Computed values

the gas-phase dissociative electron attachment e⁻ + Hf(MeCp)(NMe2)2 → Hf(NMe2)2 + MeCp⁻ | PBE0-D3(BJ)//ωB97X-D3(BJ) (remark: not checked against measurements) | thermochemical threshold at 0 K: 2.63 eV
the gas-phase dissociative ionization e⁻ + SnH(SiH3) → Sn(SiH3)⁺ + H + 2 e⁻ | B2GP-PLYP-D3(BJ)//ωB97X-D3(BJ) (remark: not checked against measurements) | thermochemical threshold at 0 K: 9.56 eV
the gas-phase dissociative ionization e⁻ + MoF4Cl2 → MoF3Cl2 + F⁺ + 2 e⁻ | B2GP-PLYP-D3(BJ)//ωB97X-D3(BJ) (remark: not checked against measurements) | thermochemical threshold at 0 K: 20.71 eV
capture of a free electron by vapor-phase IrCl(PF3)2 with dissociation to IrCl(PF3)⁻ + PF3 | B2GP-PLYP-D3(BJ)//ωB97X-D3(BJ) (remark: not checked against measurements; includes a large, rough spin-orbit shift) | thermochemical threshold at 0 K: -0.66 eV